| crystal | space group | case | functional | result |
|---|---|---|---|---|
| BAl2N3 | Cc | -1% biaxial strain in the (100) plane | r²SCAN+D4 | orientationally averaged electronic relative permittivity ε$_r$,∞ 4.465; isotropically averaged refractive index n(λ → ∞) 2.113 |
| Pd$_5$SnSe$_2$ (palladium tin selenide) | I4/mmm | biaxially strained by +1.5% in the (001) plane | r²SCAN+D3(BJ) | DOS near E$_F$ (about ±0.2 eV) 0.460 states/eV per atom; strain energy 2.844 meV/atom; mean biaxial stress (tension positive) 1.493 GPa |
| L12 Al$_3$Ti | Pm$\bar{3}$m | under uniaxial strain of +0.5% in the [110] direction | vdW-DF3-opt1 | softest optical mode frequency at q = 0 (negative if unstable) 253.4 cm⁻¹ |
| LaScIn4 | P6/mmm | - | r2SCAN | room-temperature resistivity 62.9 μΩ-cm |
| ordered PtS$_{0.5}$SeTe$_{0.5}$ | P3m1 | - | rVV10 | C$_{33}$ 41.84 GPa; C$_{44}$ 25.75 GPa; Poisson's ratio (Hill) 0.268 |
| CuCd$_2$AlS$_4$ (copper cadmium aluminum sulfide) | I$\bar{4}$ | - | r²SCAN+D4 | total (electronic + ionic) dielectric constant 8.8 |
| LaRhGe | P4/nmm | - | PET-OMat-S (machine-learned potential) | C$_{44}$ 23.22 GPa; Poisson's ratio (Hill) 0.276; longitudinal acoustic velocity (polycrystalline average) 3.812 km s⁻¹; S-wave velocity of the polycrystalline material 2.121 km s⁻¹; θ$_D$ from the mean sound velocity 250.7 K |
| GeSiO4 | Cmmm | at 8 GPa | WC | volume per atom 8.5 Å³/atom |
| Mn-Co-Zn compound Mn$_2$CoZn | P4mm | biaxially strained by +1.5% in the (100) plane | r2SCAN | softest optical mode frequency at q = 0 (negative if unstable) 155.0 cm⁻¹ |
| CsLiHfF$_6$ (cesium lithium hafnium fluoride) | P312 | - | HSE06 | calculated lowest direct band-gap energy E$_{dir}$ 9.142 eV |
| Ga$_6$As$_5$Sb | P$\bar{4}$m2 | at the lattice parameters of Al$_6$As$_5$Sb | TASK | calculated lowest direct band-gap energy E$_{dir}$ 1.130 eV |
| Mg$_2$SiO$_4$ | P$\bar{3}$m1 | +2.4% strain along [1$\bar{1}$00], no Poisson relaxation | rigid-ion Morse (force field) | strain energy 2.708 meV/atom; σ (uniaxial, tension positive) 3.190 GPa |
| Ca2Sn3O8 | C2/m | -2% uniaxial strain along [010] | optB88-vdW | strain energy 2.927 meV/atom; σ (uniaxial, tension positive) -3.277 GPa |
| TiSnTe$_4$ (titanium tin telluride) | I$\bar{4}$ | - | r2SCAN | lattice parameter a 6.273 Å; length of lattice vector c 11.51 Å; density 4.963 g/cm^3; average nearest-neighbor distance 2.648 Å |
| Ca-Ag-Ga compound Ca$_3$AgGa$_2$ | P4/mmm | - | LDA | volume per atom 22.5 Å³/atom |
| RbTl$_3$In$_4$Se$_4$ (rubidium thallium indium selenide) | Cm | - | PBEsol | volume per atom 30.5 Å³/atom |